formula  space group  system  theory  remark  result  lab value
GeSi2  C2/m  neutral Ge vacancy, 36-atom cell  DFT (PBEsol)  -  total spin moment m_s of the cell 0.067 μ_B; highest spin magnetic moment among all atomic sites 0.007 μ_B  -
VPt₃Se₈  P3̄m1  free-standing 2D crystal, 1 layer  PW91  -  WF 5.29 eV  -
ZrTiV₂Co₄Si₄  Pm  -  DFT (PBEsol)  doubtful: it includes the strain energy of another functional's geometry  formation energy from the elements -0.75 eV/atom  -
ZrGeO₄  -  (001)-oriented film, about 11 Å thick  HSE06@PBE  -  electron affinity 3.27 eV  -
ordered CdTe₀.₂₅Se₀.₇₅  P4̄3m  -  bond-order (force field)  -  Voigt–Reuss–Hill shear modulus 16.28 GPa; VRH-averaged elastic modulus E 43.21 GPa; ω_max(Γ) of the simulation cell 223.2 cm^-1; mixing energy relative to CdTe and CdSe in the F4̄3m structure 4.681 meV/atom; isotropic Poisson ratio (VRH) 0.328; polycrystalline longitudinal sound velocity 3.305 km/s  -
BaSnHfZrO6  Fmm2  -  DFT (PBE)  -  formation energy from the elements -3.05 eV/atom  -
(110)-oriented IrCuAl₂ surface  Cmme  8.7 Å film  rev-vdW-DF2  -  electronic density of states near the Fermi level (within about 0.2 eV) 0.385 states/eV per atom  -
InGaScSb₃  I4mm  -  r2SCAN meta-GGA  -  electronic density of states near the Fermi level (within about 0.4 eV) 0.426 states/eV per atom  -
Al₂PN  P4̄m2  -  DFT (PBE)  -  volume 15.3 A^3/atom  -
ordered Sn₀.₅Ge₀.₂₅Si₀.₂₅  R3m  -  r2SCAN meta-GGA  -  electronic density of states near the Fermi level (within about 0.4 eV) 0.163 states/eV per atom  -
Ba₂LaRuO₆  R3̄  iridium dopant on a ruthenium site (Ir_{Ru}), 25% Ir  DFT (PBEsol)  -  lattice parameter a 6.057 angstrom; cell length c 14.56 angstrom; average distance from the impurity site to the 6 nearest atoms 1.958 angstrom; per-atom volume change ΔV/V_0 0.129 %  -
Al₂In₂BP₅  Cm  -  r2SCAN meta-GGA  -  lattice parameter a 12.75 angstrom; b-axis lattice constant 3.824 angstrom; cell length c 9.464 angstrom; theoretical density 3.675 g/cc; ⟨d_NN⟩ 2.254 angstrom; cell angle beta (conventional cell) 118.4 degrees  -
TiCoNi2Al2  Amm2  (010) surface, 4.1 Å film  DFT (PBEsol)  -  WF 4.72 eV  -
(111)-oriented Pt surface  -  20.6 Å film  DFT (PBEsol)  doubtful: it includes the strain energy of another functional's geometry  specific surface energy 1.96 J/m2  Pt (Fm-3m): mean surface energy = 2.28 J/m² (polycrystal)
Rh₂CdGe₃  Fmm2  -  SCAN  -  electronic density of states near the Fermi level (within about 0.4 eV) 0.433 states/eV per atom  -
ordered W₀.₅Mo₀.₅Se₂  C2/m  free-standing 2D crystal, 2 layers  PBE+D3(BJ)  -  cleavage energy 0.59 J/m2  -
VWCN  R3m  (11-20) surface, 9.1 Å film  PET-MAD-S 1.6 (machine-learned potential)  -  specific surface energy 2.35 J/m2  -
PtNiGeSi  Pmn21  (010) surface, 10.8 Å film  WC  -  calculated energy band gap 0.00 eV  -
β-Si₃N₄  P6₃/m  oxygen dopant on a nitrogen site (O_{N}) (site 1 of 2), 1 in 16  PBE+D3(BJ)  doubtful  total spin moment m_s of the cell 0.001 μ_B; highest spin magnetic moment among all atomic sites 0.000 μ_B  -
(112̄0)-oriented ScAlSb₂ surface  R3m  4.5 Å film  SCAN  doubtful: it includes the strain energy of another functional's geometry  specific surface energy 0.45 J/m2  -
AlBSb₂  P4̄m2  -  DFT (PBEsol)  -  lattice parameter a 3.982 angstrom; cell length c 5.885 angstrom; theoretical density 5.005 g/cc; ⟨d_NN⟩ 2.417 angstrom; mean interatomic distance between antimony and its 4 nearest neighbouring atoms 2.482 angstrom  -
Ti2AgCu  P4mm  -  DFT-LDA  doubtful: it includes the strain energy of another functional's geometry  formation energy from the elements -0.12 eV/atom  -
InGaAlAs₃  -  (010)-oriented film, about 10 Å thick ({100} on the underlying tetragonal axes), with Sb for the outermost As  DFT (PBE)  -  ⟨d_NN⟩ 2.541 angstrom; separation of the outermost nuclei along the surface normal 9.497 angstrom; nearest-neighbor distance between a substituted site and the rest of the film 2.620 angstrom  -
antiperovskite Na₃OCl  -  lithium dopant on a sodium site (Li_{Na}), 1 in 24  DFT (PBEsol)  -  calculated widest DOS gap near the Fermi level E_F 2.101 eV; calculated HOMO-LUMO gap 2.101 eV  -
cubic SiP₂  -  neutral silicon vacancy (V_{Si}), 24-atom cell, P-rich  DFT (PBE)  doubtful: it includes the strain energy of another functional's geometry  formation energy 2.54 eV  -
HfSn₃O₈  P4̄2m  -  DFT (PBE)  -  formation energy from the elements -1.99 eV/atom  -
(112̄0)-oriented GaBSb₂ surface  R3m  4.0 Å film  DFT (PBE)  -  electron affinity 4.11 eV  -
(110)-oriented Fe₂CoNiB₂ surface  Fmm2  5.3 Å film  PET-OMat-S (machine-learned potential)  -  specific surface energy 2.51 J/m2  -
Pb₂SnBr₂I₄  P3m1  tellurium dopant on a bromine site (Te_{Br}) (next to 3 Pb), 1 in 8  HSE06@PBE  -  calculated widest DOS gap near the Fermi level E_F 1.962 eV; calculated HOMO-LUMO gap 0.147 eV; total spin moment m_s of the cell 0.975 μ_B; highest spin magnetic moment among all atomic sites 0.202 μ_B  -
(100)-oriented Cr₂AlAs surface  P2₁  4.7 Å film  DFT (PBE)  -  WF 4.16 eV  -
wurtzite ZnTe  -  -  DFT-LDA  -  formation energy from the elements -0.39 eV/atom  ZnTe (F-43m): formation enthalpy = -119.3 kJ/mol (298 K)
Nb₆CN₂  P3̄m1  neutral native carbon interstitial (Cᵢ), 36-atom cell, from the pure elements  DFT (PBE)  doubtful: it includes the strain energy of another functional's geometry  formation energy -0.25 eV  -